{"formula": "amorphous SiO₂ with 4.1 OH/nm²", "case": "(benzene)(1,3-cyclohexadiene)ruthenium adsorbed on a full inhibitor layer of (dimethylamino)trimethylsilane (bound by SiMe3(NMe2) + H* → SiC3H9* + C2H7N; 2.8 per nm²), 1.45 nm² supercell", "xc": "ωB97M-V//r2SCAN+rVV10", "remark": "not checked against measurements; one patch of a glass that a learned potential made; the slab has a lower form", "molecular adsorption energy (negative if bound) [eV]": -0.77}
{"formula": "bare TiC(100) surface", "case": "reaction HfCl4 → HfCl3* + Cl*, 1.21 nm² supercell", "xc": "r2SCAN+rVV10", "remark": "this method missed its lab check on barriers", "activation barrier (from the adsorbed state) [eV]": 1.75, "transition-state energy (relative to the separated reactants) [eV]": -1.09}
{"formula": "pristine Ru(0001) slab", "case": "band of the antisymmetric N-C stretch of CH3 bonded to N (mixed with the skeletal bend at Hf bonded to three N and three Ru; one mode per cell) at the reacting site after the step Hf(NMe2)4 → Hf(NMe2)3* + NMe2*, cell area 1.0 nm²", "xc": "rev-vdW-DF2", "remark": "not checked against measurements; the product may have lower forms", "infrared intensity (per cell, field normal to the surface) [km/mol]": 4.4}
{"formula": "low-density amorphous structure of InGaZnO₄ at 5.24 grams per cubic centimetre", "case": "In atom (neighbours O at 2.00, 2.06, 2.12 and 2.12 Å; nearest metal Ga at 3.11 Å; 4.31 Å from the defect) at an O vacancy (charge +1; the missing O was bonded to 2 In and 2 Zn; nearest metals In at 2.2 Å, Zn at 2.4 Å, In at 2.5 Å, Zn at 2.6 Å and Ga at 3.7 Å)", "xc": "LAK on r2SCAN geometries", "remark": "not checked against measurements; a learned potential made the glass; the isotropic part lacks core polarization; this form is never the stable one in HSE06", "isotropic ¹¹⁵In hyperfine coupling [MHz]": 68.5, "principal ¹¹⁵In hyperfine value (smallest in size) [MHz]": 65.5, "principal ¹¹⁵In hyperfine value (middle in size) [MHz]": 65.7, "principal ¹¹⁵In hyperfine value (largest in size) [MHz]": 74.2}
{"formula": "wurtzite AlN with In on 8.33% of the cation sites", "case": "(0001) film at +2% biaxial strain, one quasi-random Al44In4N48 cell", "xc": "r2SCAN+rVV10", "remark": "not checked against measurements", "longitudinal sound speed along c at open circuit [km/s]": 9.88}
{"formula": "the gas-phase dissociation Y(SH)3⁻ → Y(SH)2⁻ + SH", "xc": "ωB97M-V//ωB97X-D3(BJ)", "remark": "not checked against measurements", "dissociation energy at 0 K [eV]": 3.85}
{"formula": "aqueous [WO2F2(OH)2]²⁻", "case": "octahedral, singlet", "xc": "B3LYP-D4/C-PCM with 12 explicit outer waters", "remark": "a structure keeps a stray imaginary mode", "mean bond length from W to F [Å]": 2.147, "mean bond length from W to oxo [Å]": 1.750, "mean bond length from W to hydroxide [Å]": 1.963, "number of hydrogen bonds donated to the outer waters": 2, "number of hydrogen bonds accepted from the outer waters": 9}
{"formula": "Ir on free-standing pristine 1L 1H-MoS₂ under +6% biaxial strain (tensile)", "xc": "rev-vdW-DF2 on r2SCAN+rVV10 geometries", "remark": "not checked against measurements; a trap on the path costs more to leave", "barrier to pass through the sheet from where it lands [eV]": 1.09}
{"formula": "anti-post-perovskite V₃PN", "case": "(010)-oriented single crystal, current in the (010) plane at 90° to [100], completely diffuse boundary scattering at the surfaces", "xc": "r2SCAN + a Boltzmann size-effect model", "remark": "not checked against measurements; its bulk resistivity comes from a calculation that missed its lab check; the mean free path is too short for Boltzmann transport to be reliable", "thin-film resistivity at 295 K (5 nm thick) [μΩ cm]": 58.3, "thin-film resistivity at 295 K (10 nm thick) [μΩ cm]": 54.8, "thin-film resistivity at 295 K (20 nm thick) [μΩ cm]": 53.2}
{"formula": "gaseous Rh(EtCp)(CO)", "case": "name: carbonyl(ethylcyclopentadienyl)rhodium", "xc": "PBE0-D3(BJ)//ωB97X-D3(BJ)", "remark": "not checked against measurements; lacks the spin-orbit correction", "anion vertical detachment energy [eV]": 1.77}
{"formula": "the gas-phase reaction NbI4 → NbI3 + I", "xc": "a collision-limit estimate on r2SCAN-D4//PBE0-D3(BJ)", "remark": "not checked against measurements", "log10 of an upper bound on the high-pressure rate constant in s⁻¹ (200 °C)": -13.2, "log10 of an upper bound on the high-pressure rate constant in s⁻¹ (300 °C)": -7.8, "log10 of an upper bound on the high-pressure rate constant in s⁻¹ (400 °C)": -4.0}
{"formula": "Σ41 (338)[1-10] symmetric tilt grain boundary in bcc Ta", "xc": "PBEsol + Landauer transport", "remark": "the same calculation in r2SCAN missed its lab check; may depend on the cell's size", "specific resistance [fΩ m²]": 0.701, "mean electron reflection probability [%]": 55.7, "Landauer conductance per area [×10¹⁵ S/m²]": 0.7936}
{"formula": "fluorinated monoclinic HfO2(-111), with 18.3 F per nm²", "case": "reaction Hf* + 4 F* + 2 CO(g) → Hf vacancy + HfF4(CO)2(g) at a top Hf atom (originally bonded to already come out onto the surface, 6.3 Å from its site, and has 6 F), in a rebuilt form of the surface, 1.31 nm² cell", "xc": "rev-vdW-DF2//r2SCAN+rVV10", "remark": "not checked against measurements; the surface has many rebuilt forms, and lower ones may exist; the surface is metastable, as it has a lower form", "overall reaction energy per atom removed [eV]": 1.75}
{"formula": "an extra Cu atom in borosilicate glass with four B to 15 Si", "case": "mean over cells' lowest sites", "xc": "HSE06 on r2SCAN geometries", "remark": "not checked against measurements; the glass is a bond-switching model", "transition level above valence band (+2/+1) [eV]": 0.76, "transition level above valence band (+1/0) [eV]": 5.59, "transition level above valence band (0/-1) [eV]": 5.67}
{"formula": "monoclinic ZrO₂(-111), hydroxylated (4.5 bridging OH per nm²)", "case": "reaction O-H* + HfCp2Cl2 → O-Hf(C5H5)Cl2* + CpH (HfCp2Cl2 = dichlorobis(cyclopentadienyl)hafnium), 1.33 nm² supercell, gas pressure 10 Pa", "xc": "transition-state theory on r2SCAN+rVV10", "remark": "this method missed its lab check on sticking probabilities; a higher saddle may lie on the way; a lower path may exist; other bonds change too; with estimated vibrations", "log10 of the reverse rate constant in s⁻¹ (250 °C)": 9.0, "log10 of the reaction probability per collision (250 °C)": -2.0}
{"formula": "InN", "sg": "P63mc", "case": "Ga on In's site at the I1 stacking fault on (0001), charge 0", "xc": "DFT-r2SCAN", "Bader charge of Ga (on the site nearest the fault plane) [e]": 1.64, "distance from Ga to its nearest atom (on the site nearest the fault plane) [Å]": 1.992, "Bader charge of Ga (far from the fault) [e]": 1.64, "distance from Ga to its nearest atom (far from the fault) [Å]": 1.991, "relaxation volume (far from the fault) [Å³]": -9.5}
{"formula": "orthorhombic Hf0.5Zr0.5O2(100) on amorphous SiO2", "case": "O vacancy (charge 0; 0.7 Å into the amorphous SiO2 from the interface; nearest its centre are O at 2.1 Å, O at 2.5 Å and Hf at 2.5 Å) in a stack", "xc": "PBEsol on HSE06 geometries", "remark": "atoms' shifts narrowly missed their lab check; one small model of the interface; the alloy is an ordered stand-in; atoms move off their sites", "initial-state O 1s binding-energy shift caused by the defect (one atom 2.1 Å from the defect's centre) [eV]": 0.22, "initial-state O 1s binding-energy shift caused by the defect (one atom 2.5 Å from the defect's centre) [eV]": 0.00, "initial-state Hf 4f binding-energy shift caused by the defect (one atom 2.5 Å from the defect's centre) [eV]": -0.20, "initial-state O 1s binding-energy shift caused by the defect (one atom 2.6 Å from the defect's centre) [eV]": 0.08, "initial-state O 1s binding-energy shift caused by the defect (one atom 2.7 Å from the defect's centre) [eV]": -0.18, "initial-state O 1s binding-energy shift caused by the defect (one atom 2.9 Å from the defect's centre) [eV]": -0.18}
{"formula": "the reaction cyclo[C(CH3)CH2CH2CHCH]* → MeCpH* + H* on Pt(111)", "case": "MeCpH: 1-methylcyclopentadiene", "xc": "rev-vdW-DF2", "remark": "not checked against measurements", "reaction energy (each species adsorbed separately) [eV]": -0.27}
{"formula": "wurtzite GaN doped with 33.3% Y on the cation sites", "case": "film orientation (0001), biaxial strain 0%, one Ga₃₂Y₁₆N₄₈ SQS, switching path: uniform, via layered hexagonal", "xc": "DFT-PBEsol", "remark": "the same calculation in r2SCAN+rVV10 missed its lab check; real films switch at far lower fields", "intrinsic coercive field from the path's steepest slope (forward) [MV/cm]": 26.0, "intrinsic coercive field from the path's steepest slope (backward) [MV/cm]": 26.1}
{"formula": "elementary step *Si(CH₃)₂(OC(CH₃)(CHC(CH₃)(O))) → *Si(CH₃)(OC(CH₃)(CHC(CH₃)(O))) + *CH₃ over Ni(111)", "xc": "harmonic transition-state theory on RPBE//rev-vdW-DF2", "log10 of the forward rate constant in s⁻¹ (200 °C)": 5.8, "log10 of the forward rate constant in s⁻¹ (300 °C)": 7.0, "log10 of the forward rate constant in s⁻¹ (400 °C)": 7.8, "log10 of the backward rate constant in s⁻¹ (300 °C, per site at unit coverages)": 7.0}
{"formula": "clean Al0.25Ga0.75N(10-10)", "case": "reaction Ga(CH3)3(g) → Ga(CH3)2* + CH3* (dissociative adsorption; Ga(CH3)2 goes to the N atom and CH3 to the Ga atom) at two bonded surface atoms (bare Ga and bare N), 1.29 nm² cell", "xc": "ωB97M-V//r2SCAN+rVV10", "remark": "not checked against measurements; one random arrangement of the alloy", "adsorption energy before reaction (negative if bound) [eV]": -1.84, "reaction energy (from the separated reactants to the product) [eV]": -2.69}
{"formula": "Si", "case": "C interstitial defect, charge +1, spin 1/2, about C2v symmetry, nucleus: Si with 1 C at 1.77 Å and 2 Si at 2.29 Å, 1.77 Å from the atom with the most spin", "xc": "r2SCAN on HSE06 geometries", "net spin on the atom (in its Voronoi cell) [electrons]": 0.006}
{"formula": "surface-hydroxylated m-HfO₂(-111) (2.3 OH_t and 2.3 OH_br per nm²)", "case": "O atom (bonded to Ru, and to Hf of the surface; one of 2 alike) of intact adsorbed RuO4, coverage 0.76 × 10¹⁴ cm⁻²", "xc": "r2SCAN+rVV10", "bond length O-Ru [Å]": 1.81, "bond length O-Hf (to the surface) [Å]": 2.14, "height above the adsorbate-free surface's top heavy atom [Å]": 0.4}
{"formula": "single Rh atom on freestanding 1T-ZrS₂ monolayer with one S vacancy in the top S layer", "case": "relaxed adsorption geometry, approach from above", "xc": "r2SCAN+rVV10", "Bader charge of Rh [e]": -0.47, "Hirshfeld moment of Rh [μB]": 0.22, "net spin moment [μB]": 1, "shortest Rh-S distance [Å]": 2.35, "shortest Rh-Zr distance [Å]": 2.67}
{"formula": "S in place of one Rh atom in the top plane of the Rh(111) surface", "case": "S relaxes off the site", "xc": "RPBE on rescaled rev-vdW-DF2 geometries", "remark": "the same calculation in rev-vdW-DF2 missed its lab check on pure metals", "substitution energy (S taken from gaseous H2S minus H2, Rh returned to solid Rh) [eV]": -0.26, "segregation energy (from the like site 4.3 Å deep, negative if this site is favored) [eV]": -1.80}
{"formula": "reaction of HF with GeF₃–OSiH₃ (model compound for oxidized SiGe) that cleaves the Ge–O linkage in aqueous solution", "case": "3 additional explicit water molecules, 1 M etchant, associative mechanism", "xc": "ωB97M-V/SMD//B3LYP-D4", "remark": "this method missed its lab check", "Gibbs energy barrier at 25 °C (largest rise from the reactants or any minimum reached first) [kJ/mol]": 44.6, "log10 of the Eyring rate per bond in s⁻¹ (25 °C, 1 mol/L of etchant)": 5.0}
{"formula": "gas-phase dissociative ionization e⁻ + VCl3(SMe) → VCl2(SMe) + Cl⁺ + 2 e⁻", "xc": "ωB97M-V//ωB97X-D3(BJ)", "remark": "not checked against measurements", "thermochemical threshold energy at 0 K [eV]": 16.12}
{"formula": "nitrogen substituting for oxygen in amorphous indium zinc oxide with In:Zn = 1:5", "case": "on the site of a host O formerly bound to Zn (1.94 Å), Zn (1.94 Å), Zn (2.03 Å) and Zn (2.14 Å)", "xc": "DFT-r2SCAN", "remark": "a learned potential made the glass; not checked against measurements, and a related check on crystals missed; the RPA puts such levels lower in energy; one site in one model; in a larger cell the conduction band may take its electrons", "transition level below conduction band (+1/-1) [eV]": 0.44}
{"formula": "reaction ScI₂(OH)(g) + e⁻ → ScI₂⁻(g) + OH(g)", "xc": "B2GP-PLYP-D3(BJ)//ωB97X-D3(BJ)", "remark": "not checked against measurements", "thermochemical threshold energy at 0 K [eV]": 3.94}
{"formula": "gaseous MoF3", "case": "name: molybdenum trifluoride", "xc": "ωB97M-V//ωB97X-D3(BJ)", "remark": "a ground state's spin is unsure", "Mo 4d share of the extra electron's orbital in the relaxed anion [%]": 57, "Mo 5s share of the extra electron's orbital in the relaxed anion [%]": 22, "F 2p share of the extra electron's orbital in the relaxed anion [%]": 16, "root-mean-square radius of the extra electron's orbital in the relaxed anion [Å]": 1.6}
{"formula": "the reaction WBr5(g) + 9 SiH3Cl(g) → WSi2(s) + 5/2 SiBr2(g) + 9/2 SiCl2(g) + 27/2 H2(g)", "xc": "rev-vdW-DF2", "remark": "this method missed its lab check, putting depositions too far uphill", "electronic reaction energy [eV]": 4.92, "reaction free energy with each gas at 1 bar (200 °C) [eV]": -1.97, "reaction free energy with each gas at 1 bar (300 °C) [eV]": -3.24, "reaction free energy with each gas at 1 bar (400 °C) [eV]": -4.53}
{"formula": "Si-doped rutile TiO₂ (1 Si replacing Ti in 8 formula units)", "case": "coherently strained (110) film, biaxial ε_∥ = -2%, C2/m symmetry", "xc": "DFT (LDA)", "remark": "not checked against measurements; for one orientation of the dopants", "strain energy relative to the stress-free cell [meV per formula unit]": 47.1, "mean in-plane stress (positive if tensile) [GPa]": -13.1}